DFT results

Within r2SCAN, CaAgSe$_2$O$_6$ (space group C2/c, monoclinic) (remark: without LO-TO splitting) is found to have a highest phonon wavenumber at q = 0 (without LO–TO splitting) of 865 1/cm.
Within r2SCAN, AlYCO (space group P6$_3$mc, hexagonal) is found to have a centroid of the Y-projected phonon DOS of 187 1/cm, a centroid of the Al-projected phonon DOS of 364 1/cm, a centroid of the C-projected phonon DOS of 524 1/cm and a centroid of the O-projected phonon DOS of 440 1/cm.
Within PBEsol on HSE06 bands+SOC, valence-band holes in Sb$_2$TeSe$_2$ (space group R3m, rhombohedral) (remark: The mobility isn't shown to be converged with the carriers' mesh of wavevectors; Its two meshes differ by a factor of 1.5 or more, so the mobility and what follows from it may be far off; The power factor isn't converged with the carriers' mesh of wavevectors) is found to have a conductivity effective mass along a at 300 K of 0.20 m_e and a transport effective mass in the c direction at 300 K of 0.31 m_e.
B1 ZrN was studied in r2SCAN, where its mean α$_L$ (1000 K) equals 8.3 10⁻⁶/K and its mean α$_L$ (1300 K) equals 8.4 10⁻⁶/K.
the lithium gadolinium antimonide Li$_3$GdSb$_2$ (space group P$\bar{3}$m1, trigonal) (600 K) was studied in r2SCAN, where its cubic anharmonic force as a percentage of the harmonic force at classical thermal displacements equals 28, its percent of heat-carrying phonon scattering due to four-phonon processes equals 24 and its percentage contribution of tunneling to thermal conductivity equals 7.
Y$_3$Mg$_3$Pt$_2$Cu intermetallic (space group P$\bar{6}$2m, hexagonal) was studied in r2SCAN, where its rms electron speed at E$_F$ equals 0.41 ×10⁶ m/s, its Allen–Dynes logarithmically averaged phonon energy equals 12 meV, its coupling-weighted RMS phonon energy equals 15 meV, its λ⟨(ħω)²⟩ equals 96 meV², its median phonon energy weighted by α²F(ω)/ω equals 12 meV and its phonon cutoff energy equals 35 meV.
orthorhombic AlFeO$_3$ (600 K) was studied in r2SCAN+U, where its intragranular κ$_{lat}$ along the a axis (grain size 100 nm) equals 3.7 W/mK, its κ$_L$ along b in a single 100 nm grain equals 2.9 W/mK and its κ$_L$ ∥ c (within one 100 nm grain) equals 3.0 W/mK.
Within r2SCAN, Ba2MoO3F4 (space group Cc) (remark: signs depend on the cell's orientation) is found to have a piezoelectric charge constant (d$_{11}$) of 3.0 pC/N, a piezoelectric charge constant (d$_{12}$) of 5.7 pC/N, a piezoelectric charge constant (d$_{13}$) of -9.5 pC/N, a piezoelectric charge constant (d$_{15}$) of 18.8 pC/N, a piezoelectric charge constant (d$_{24}$) of 2.7 pC/N and a piezoelectric charge constant (d$_{26}$) of -3.5 pC/N.